Calculated properties

According to HSE06, RuLaBa2O6 (R-3) (remark: not the ground state) has a calculated band gap E_g of 2.2 eV.
According to HSE06, Tl2Li2STe3 (C2) (+1% biaxial (001) strain at constant perpendicular cell length) has a ⟨d_NN⟩ of 2.616 Å, a minimum distance from Tl to its nearest neighbors of 2.602 Å and a maximum first-shell Tl–neighbour separation r_max of 2.860 Å.